DFT results

SrPtZn (P4/nmm, No. 129), (100) surface, d_slab = 8.7 Å
functional: GAM
electron work function: 3.16 eV